Simulation summary

formula  symmetry  system  functional  remark  result
Ca2HgO3  No. 71  -  PBEsol  -  shear modulus (Hill average) 31.76 GPa; Young's modulus (Hill average) 87.43 GPa; Poisson's ratio (Hill average) 0.377; longitudinal speed of sound in a polycrystal 4.917 km/s; transverse speed of sound in a polycrystal 2.187 km/s
ordered MnAl0.5In0.5  No. 123  -  HSE06  -  volume 18.2 Å³ per atom
C18H14O2Te2  No. 2  -  r²SCAN+D3(BJ)  -  electron effective mass 0.65 electron masses
Zr4TiC4  I4/m  -  LDA  doubtful: it includes the strain energy of another functional's geometry  formation energy -0.87 eV per atom
Co2Pt2Ni7  C2/m  -  PET-OMat-S (machine-learned potential)  -  formation energy -0.04 eV per atom
Al3Cu2HfNiSc2  No. 38  -  PBEsol  -  volume 15.8 Å³ per atom
La2Ni2In  P4/mbm  -  optB88-vdW  -  density of states within about 0.2 eV of the Fermi level 0.690 states/eV per atom
LaCmBr3Cl3  No. 174  uniaxial strain ∥ [11-20]: +3%, transverse dimensions constant  PBEsol  -  magnetic moment 0.88 μB per atom
ordered Cr2FeAl0.5Ga0.5  No. 59  -  r2SCAN  -  longest distance from Ga to its first shell of neighbours 2.857 Å
Cl10H6Pb4Si4  No. 2  1.5 GPa  r²SCAN+D3(BJ)  -  volume 22.1 Å³ per atom
Cd2N2Sr  No. 164  -  vdW-DF3-opt2  -  formation energy -0.14 eV per atom
As4SSc4Zn  No. 160  -  PBEsol  -  volume 26.0 Å³ per atom